Calculated properties

C14H10ClN3S2 [P2_1] by r²SCAN+rVV10 → average atomic basin volume of carbon from Bader analysis 10.2 Å3, average atomic basin volume of hydrogen from Bader analysis 6.0 Å3, average atomic basin volume of nitrogen from Bader analysis 16.8 Å3, average atomic basin volume of sulfur from Bader analysis 25.6 Å3, average atomic basin volume of chlorine from Bader analysis 27.9 Å3
Cu10LaSr [Pmmm] by r2SCAN → average atomic basin volume of strontium from Bader analysis 17.5 Å3, average atomic basin volume of lanthanum from Bader analysis 20.9 Å3, average atomic basin volume of copper from Bader analysis 14.9 Å3